First-principles data

With HSE06, we obtain for Na at a substitutional site (Na_C) in C (#227) (neutral, 3 unpaired electrons) (remark: from a small supercell, whose images affect the defect strongly; rough, as an atom is too loosely held to be harmonic) a longitudinal force constant Φ_L(Na–C) for the 3 C atoms nearest to Na of 19.9 eV/Å² and a k_stretch(Na–C) for the 4th nearest C of 18.9 eV/Å².